r2SCAN+rVV10 run on RbHgCl3 in No. 12 finished: Hg–Cl nearest-neighbor distance = 2.43 Å, Rb–Cl nearest-neighbor distance = 3.23 Å
r2SCAN+U run on iota-phase Ce7O12 finished: Ce–O nearest-neighbor distance = 2.26 Å
DFT (r2SCAN) run on Sr6Pd3Zn in No. 11 finished: Pd–Zn nearest-neighbor distance = 2.59 Å, closest Pd–Pd contact distance = 2.85 Å, Sr–Pd nearest-neighbor distance = 3.00 Å
DFT (r2SCAN) run on Sr3Ca7Ga4 in C2/m finished: Ca–Ga nearest-neighbor distance = 3.09 Å, Sr–Ga nearest-neighbor distance = 3.46 Å
DFT (r2SCAN) run on ZrNiCuGa in No. 216 finished: Ni–Ga nearest-neighbor distance = 2.65 Å, Zr–Cu nearest-neighbor distance = 2.65 Å, Zr–Ni nearest-neighbor distance = 2.65 Å
r2SCAN+rVV10 run on Ca5Sb3 in No. 193 finished: Ca–Sb nearest-neighbor distance = 3.08 Å
r2SCAN+rVV10 run on Cs3Bi3USe8 in No. 166 finished: U–Se nearest-neighbor distance = 2.86 Å, Bi–Se nearest-neighbor distance = 2.95 Å, Cs–Se nearest-neighbor distance = 3.57 Å
DFT (r2SCAN) run on SrCuIn3 in No. 107 finished: Cu–In nearest-neighbor distance = 2.57 Å, Sr–In nearest-neighbor distance = 3.46 Å
DFT (r2SCAN) run on Ca2Pd5Sn in No. 107 finished: Pd–Sn nearest-neighbor distance = 2.81 Å, closest Pd–Pd contact distance = 2.84 Å, Ca–Pd nearest-neighbor distance = 2.86 Å
DFT (r2SCAN) run on BaPt2Ge in Pnma finished: Pt–Ge nearest-neighbor distance = 2.46 Å, Ba–Pt nearest-neighbor distance = 3.28 Å
r2SCAN+rVV10 run on UCdBi2 in P4/mmm finished: Cd–Bi nearest-neighbor distance = 3.29 Å, U–Bi nearest-neighbor distance = 3.29 Å
DFT (r2SCAN) run on V8Sn in No. 139 finished: closest V–V contact distance = 2.41 Å, V–Sn nearest-neighbor distance = 2.77 Å
DFT (r2SCAN) run on Na3Bi2MnS6 in C2/m finished: Mn–S nearest-neighbor distance = 2.41 Å, Bi–S nearest-neighbor distance = 2.79 Å, Na–S nearest-neighbor distance = 2.83 Å
r2SCAN+rVV10 run on Fr2NbBr5Cl in I4mm finished: Nb–Cl nearest-neighbor distance = 2.38 Å, Nb–Br nearest-neighbor distance = 2.56 Å, Fr–Br nearest-neighbor distance = 3.78 Å
DFT (r2SCAN) run on Li3In(AsO4)2 in No. 12 finished: As–O nearest-neighbor distance = 1.65 Å, Li–O nearest-neighbor distance = 1.91 Å, In–O nearest-neighbor distance = 2.15 Å
r2SCAN+rVV10 run on Al2AmBr8 in No. 13 finished: Al–Br nearest-neighbor distance = 2.30 Å, Am–Br nearest-neighbor distance = 3.14 Å
r2SCAN+rVV10 run on YFe in No. 194 finished: closest Fe–Fe contact distance = 2.22 Å, Y–Fe nearest-neighbor distance = 2.95 Å
r2SCAN+U run on RbMnF4 in No. 14 finished: Mn–F nearest-neighbor distance = 1.82 Å, Rb–F nearest-neighbor distance = 2.78 Å
r2SCAN+rVV10 run on ordered Cs0.4Na0.6I in No. 12 finished: Na–I nearest-neighbor distance = 3.07 Å, Cs–I nearest-neighbor distance = 3.77 Å
DFT (r2SCAN) run on La2Y in No. 164 finished: La–Y nearest-neighbor distance = 3.71 Å
DFT (r2SCAN) run on Sc9In2Ga in No. 123 finished: Sc–Ga nearest-neighbor distance = 3.11 Å, closest Sc–Sc contact distance = 3.11 Å, Sc–In nearest-neighbor distance = 3.17 Å
DFT (r2SCAN) run on K2ZnPH in No. 11 finished: Zn–H nearest-neighbor distance = 1.70 Å, Zn–P nearest-neighbor distance = 2.31 Å, K–H nearest-neighbor distance = 2.75 Å
DFT (r2SCAN) run on Ac3V2N6 in No. 139 finished: V–N nearest-neighbor distance = 1.79 Å, Ac–N nearest-neighbor distance = 2.71 Å
DFT (r2SCAN) run on Sr3YSn12 in No. 123 finished: closest Sn–Sn contact distance = 3.32 Å, Y–Sn nearest-neighbor distance = 3.32 Å, Sr–Sn nearest-neighbor distance = 3.40 Å